Simulation summary

## zinc-blende GaAs [F-43m], C on As's site next to interstitial Li, charge 0, atom: Li with 1 C at 2.21 Å, 3 As at 2.49 Å and 6 Ga at 2.62 to 2.95 Å, part of the defect
PBEsol ΔSCF on r2SCAN geometries results
remark: such values missed their lab check, which had only other elements; one k-point can split like atoms by about 0.3 eV; less sure, as charge may have moved towards the hole
core-level Li 1s binding-energy shift (relative to Li on Ga's site at charge -2): 2.33 eV

## monoclinic HfO2 [P21/c], F on O's site next to Zr on Hf's site, charge 0, spin 1/2, on the O site with 3 Hf at a mean 2.08 Å, about C1 symmetry, nucleus: O with 3 Hf at 2.12 to 2.25 Å and 1 Zr at 2.24 Å, 2.24 Å from the atom with the most spin
r2SCAN on HSE06 geometries results
remark: in a test radical the isotropic part was over 25% off the all-electron value
isotropic ¹⁷O hyperfine coupling a: -3.61 MHz
axial ¹⁷O hyperfine coupling b (A∥ = a + 2b): -5.91 MHz